At the r2SCAN on HSE06 geometries level, the N–Ge complex (N_O–Ge_Si) in alpha-quartz silicon(IV) oxide (P3221) (charge 0, spin 1/2, about C1 symmetry, nucleus: O with 2 Si at 1.60 to 1.61 Å, 2.66 Å from the atom with the most spin) shows a ¹⁷O quadrupolar coupling constant CQ of -5.01 MHz and a Voronoi atomic spin population ρ of 0.007 electrons.
According to r2SCAN, one H atom captured in an O vacancy in a-InGaZnO_x (In:Ga:Zn = 5:1:3) (mean over sites) (remark: a learned potential made the glass; not checked against measurements; leaves out levels buried in the valence band, so may be too shallow; some of its traps are shallow in r2SCAN, and may ionise in a larger cell) has a filled Kohn-Sham defect level relative to the conduction band minimum, charge -1 of -0.12 eV.
According to PBE0-D3(BJ)//ωB97X-D3(BJ), the gas-phase ion-pair formation e⁻ + La(SH)3 → La(SH)2⁺ + SH⁻ + e⁻ (remark: not checked against measurements) has a thermochemical threshold at 0 K of 7.43 eV.
At the r2SCAN level, an O vacancy in the near-interface region of SiO2 on strained Si0.75Ge0.25(001) (matched to Si) (2.7 Å into the amorphous SiO2 from interface 1, at a site bonded to 2 Si) (remark: one site in one model; shallow levels aren't counted) shows a charge state stable throughout the band gap of Si0.75Ge0.25 of 0.00 e.